DFT results

compound & symmetry & system & theory & remark & surface energy [J/m2] \\
\hline
HfZrN & Pmn2$_{1}$ & (100) surface plane, d$_{slab}$ = 4.9 Å & GGA-PBE & - & 2.18 \\
Ge$_{3}$Si$_{2}$C & P3m1 & (11$\bar{2}$0) surface plane, d$_{slab}$ = 3.7 Å & PBE+D3(BJ) & doubtful: it includes the strain energy of another functional's geometry & 0.87 \\
Cu$_{2}$CdSnO$_{4}$ & C2/m & (010) surface plane, d$_{slab}$ = 8.1 Å & MACE-MPA-0 (machine-learned potential) & - & 0.73 \\
ordered NbAs$_{0.5}$P$_{0.5}$ & Pmm2 & (100) surface plane, d$_{slab}$ = 11.8 Å & GGA-PBEsol & - & 2.62 \\